Simulation summary

[DFT-r2SCAN] Ba3CaRe2N6 (barium calcium rhenium nitride) (space group P-3m1, no. 164): quadrupole coupling size (Re) = 2614 MHz, highest NQR line (Re) = 784 MHz, field gradient Vzz (N) = 6.00 ×10²¹ V/m², field gradient's asymmetry (N) = 0.52, quadrupole coupling size (N) = 2.96 MHz, highest NQR line (N) = 2.61 MHz
[r2SCAN+rVV10] CsPbPS4 (space group Pnma, no. 62): electron mass (along c) = 0.37 m_e, electron mass (along b) = 1.0 m_e
[DFT-r2SCAN] intermetallic LaMgPt2Ga2 (space group P-3m1, no. 164): interband ε2 (0.5 eV) = 62, interband ε2 (0.75 eV) = 32, interband ε2 (1 eV) = 28, interband ε2 (1.25 eV) = 17, interband ε2 (1.5 eV) = 15, interband ε2 (2 eV) = 10
[r2SCAN+rVV10] Rb6OsP4 (rubidium osmium phosphide) (space group P63mc, no. 186): mean Bader charge (Rb) = 0.71 e, mean Bader charge (Os) = 0.02 e, mean Bader charge (P) = -1.07 e